First-principles data

[r²SCAN] Br5Cs2FRe (I4mm) (remark: not the ground state): conduction-band effective mass = 1.55 m0
[SCAN] ordered CdS0.75Te0.125Se0.125 (Pm): conduction-band effective mass = 0.12 m0